interstitial H in amorphous InGaZnO4 (cooled at 270 K/ps), 168-atom sample no. 1
functional: HSE06
remark: a learned potential made the glass; not checked against measurements; the RPA puts such levels lower in energy
+1/-1 charge-state transition level measured downward from the CBM (each charge at its preferred site, non-hydride configurations excluded at -1): -0.75 eV
depth of the thermodynamic transition level ε(+1/-1) below the CBM, using the most stable site for each charge: -0.58 eV

clean Ru(0001) surface, reaction Ru(PhEt)(Et-chd) → Ru(PhEt)* + Et-chd* (Ru(PhEt)(Et-chd) = (1-ethyl-1,4-cyclohexadiene)(ethylbenzene)ruthenium), 1.01 nm² supercell
functional: rev-vdW-DF2//r²SCAN+rVV10
remark: r2SCAN+rVV10 missed its lab check on barriers; a higher saddle may lie on the way
apparent activation energy relative to the separated reactants: -1.66 eV

aqueous conversion of [WO2(C6H5O)(OH)(H2O)2] (distorted octahedral, singlet, ligand bound by 1 phenolic O) to [WO2(C6H5O)(OH)(H2O)] (trigonal bipyramidal, singlet, ligand bound by 1 phenolic O), balanced by liquid water; ligand, in any protonation state: phenolate
functional: r²SCAN-D4/SMD//B3LYP-D4 with no outer waters
remark: not checked against measurements
standard-state Gibbs free energy change (25 °C): 7.2 kJ/mol

amorphous indium gallium zinc oxide with an atomic ratio of In:Ga:Zn = 2:1:1, Ga atom (bonded to 4 O at 1.79 to 1.88 Å), pristine structure from quench run 5
functional: HSE06 on r²SCAN geometries
remark: such values missed their lab check; a learned potential made the glass
⁷¹Ga quadrupole coupling constant (C_Q): -15.1 MHz

α-cristobalite SiO2(101) with 4.9 single silanols per nm², Si atom (in C3H9O3Si; bonded to 3 C, and to O of the surface) of the adsorbed product of the step O-SiMe3* + O3 → O-SiMe2(CH2-OOOH)* (earlier: SiMe3(NMe2) binds at O-H and loses NMe2 as HNMe2), coverage 0.61 per nm²
functional: r²SCAN on r²SCAN+rVV10 geometries
remark: the product may have lower forms
net Bader charge of the silicon atom in the ground state: 2.90 e
Bader charge on core-ionised Si, counting the hole's positive charge: 2.19 e
adsorbate's uptake of Bader electrons in response to core ionisation (overstates the charge transfer): 0.20

(NH2 + H)/AlN(10-10) at full coverage (one NH2 atop each surface Al, one H atop each surface N), gain peak (mostly the N-H stretch of weakly hydrogen-bonded NH bonded to three Al) in the infrared difference spectrum (after less before, reacting groups only, field normal to the surface, 20 cm-1 line width) of the step N-H* + SiMe3(NMe2) → N-SiMe3* + HNMe2, cell area 0.9 nm²
functional: r²SCAN+rVV10
remark: not checked against measurements; the product may have lower forms
IR band strength gained per cell, quoted for a single line with the same peak height: 8.6 km/mol

rutile TiO2 [P42/mnm], interstitial As
functional: HSE06
remark: this charge state isn't settled
minimum As–O interatomic distance in charge state +5: 1.75 Å
minimum As–O interatomic distance in charge state +3: 1.77 Å
minimum As–O interatomic distance in charge state 0: 1.80 Å

amorphous Si3N4 with surface densities of 4.3 NH2 and 4.3 NH per nm², reaction Mo(CO)6 → Mo(CO)5* + CO at a full inhibitor layer of hexafluoroacetylacetone (enol) (bound by Hhfac + NH2* → C5HO2F6* + NH3; 1.7 per nm²), less one molecule per cell,, 1.16 nm² supercell
functional: r²SCAN+rVV10
remark: one patch of a glass that a learned potential made; the slab has a lower form
Bader charge on the reacting N atom in the transition state: -1.53 e
Bader charge on the reacting Mo atom in the transition state: 1.45 e
Bader charge on the reacting C atom in the transition state: 1.13 e